According to r2SCAN+D4, VCO4 (C2/m) has a D_calc of 2.67 g/cm^3.
According to r²SCAN, the barium strontium germanide Ba3Sr2Ge3 (Ima2) has a DOS at the Fermi level of 0.366 per eV per atom.